First-principles data

HfTaNb2C4 (Cmmm), O substituting for C (next to 2 Hf, 2 Nb and 2 Ta), 6.25% O by DFT-PBE => density of states within about 0.4 eV of the Fermi level 0.303 states/eV per atom
As2Te3, sheet by DFT-HSE06 => ionization potential 5.12 eV
Hg5SSe2Te2 (R3m), (11-20) slab, 6.8 Å film by Stillinger-Weber (force field) => surface energy 0.48 J/m2
Cd3SeS2 (Imm2), (100) slab, 10.4 Å film by DFT-r2SCAN => theoretical band gap 1.87 eV
zinc blende gallium nitride, Si_N defect, 1 in 16 by RPBE (remark: doubtful: it includes the strain energy of another functional's geometry) => substitution energy 4.60 eV
ZrHf3Si4S4 (I4mm) by DFT-PBEsol => density 7.376 g/cm³, mean distance to the nearest neighbour 2.573 Å, lattice constant a 4.940 Å, lattice constant c 16.00 Å, mean distance from Zr to its 9 nearest neighbours 2.717 Å, mean distance from Hf to its 9 nearest neighbours 2.709 Å
Ba2BiNbO6 (I4/m) by SevenNet-0+D3(BJ) (machine-learned potential) => formation energy -2.55 eV/atom
Ge2SiC (P3m1), P substituting for Si, 1 in 9 by DFT-PBEsol => density of states within about 0.4 eV of the Fermi level 0.200 states/eV per atom
hexagonal CdH2O2, V_Cd^{0} defect, 30-atom cell, from the pure elements by DFT (LDA) (remark: doubtful: it includes the strain energy of another functional's geometry) => formation energy 5.58 eV
Si2GeSn (P-4m2), Al_Si defect, 1 in 16 by PET-OMAD-S (machine-learned potential) => substitution energy 0.14 eV
Ba3GeO5 (I4/mcm) by vdW-DF => theoretical band gap 3.14 eV
lead bismuth zirconium oxide PbBi2ZrO6 (R3), V_Bi^{0} defect (site 2 of 2), 30-atom cell by WC (remark: doubtful) => theoretical widest gap near the Fermi level 0.988 eV